{"compound": "orthorhombic KICl2", "space_group": "Amm2, No. 38", "method": "r2SCAN meta-GGA", "net spin moment [Bohr magnetons per atom]": 0.00}
{"compound": "tetragonal CdCaCs4Se4", "space_group": "I-4, No. 82", "method": "HSE06 hybrid DFT", "calculated Eg (direct) [eV]": 3.14}
{"compound": "tetragonal InCuCs2Cl6", "space_group": "I4/mmm, No. 139", "method": "HSE06 hybrid DFT", "calculated Eg (direct) [eV]": 1.34}
{"compound": "Mn5N3", "space_group": "I4/mmm", "method": "r2SCAN meta-GGA", "volumetric mass density [g/cc]": 6.07, "E_hull (compound itself excluded from the hull) [meV/atom]": 7, "atomization energy per atom [eV atom⁻¹]": 4.36, "DOS at the Fermi level [per eV per atom]": 0.33}
{"compound": "hexagonal YCaNaF6", "space_group": "P-6, No. 174", "method": "r2SCAN meta-GGA", "formation energy from the elements [eV atom⁻¹]": -4.09}
{"compound": "cubic TbN", "space_group": "Fm-3m, No. 225", "measured": "density 9.55 g/cm³ (cubic, 298 K)", "method": "GGA-PBE", "volumetric mass density [g/cc]": 9.49, "E_hull (compound itself excluded from the hull) [meV/atom]": -1272, "DOS at the Fermi level [per eV per atom]": 0.01}
{"compound": "Rb2Be2PtSe4", "space_group": "C2/m", "method": "r2SCAN+rVV10", "calculated electronic band gap [eV]": 1.64}
{"compound": "cubic BeNaP", "space_group": "P2_13, No. 198", "method": "r2SCAN+rVV10", "formation energy from the elements [eV atom⁻¹]": -0.41}
{"compound": "cubic double perovskite WMgBa2O6", "method": "GGA-PBE", "formation energy from the elements [eV atom⁻¹]": -2.74}
{"compound": "tetragonal MnLaGe", "space_group": "P4/nmm, No. 129", "system": "double counting: fixed, kelvin: 600", "method": "PBEsol+DMFT at 600 K with a fixed double counting", "spectral weight on magnetic ions normalised to the total at the poorer edge of the DMFT energy gap, assigned 0 if there is no gap or a broad band sets it [%]": 0.0}
{"compound": "monoclinic ReSr2CsO6", "space_group": "C2/m, No. 12", "method": "r2SCAN meta-GGA", "net spin moment [Bohr magnetons per atom]": 0.00}
{"compound": "K2Zr(PO4)2", "space_group": "P-3m1", "method": "r2SCAN+rVV10", "calculated electronic band gap [eV]": 4.85}